When a (100) film of Ti2WB2 (about 9 Å thick (on the ordered crystal's own axes), with Hf for the outermost Ti) is calculated with DFT-PBEsol, the density of states N(E) averaged over approximately E_F ± 0.2 eV is 0.593 states/eV per atom.

We ran DFT-PBEsol on a thin film exposing the (001) face of PdNb8 (t_film ≈ 14 Å, surface ∥ parent {110}_cubic, outermost Nb → Zr) and found that its density of states N(E) averaged over approximately E_F ± 0.2 eV is 1.427 states/eV per atom.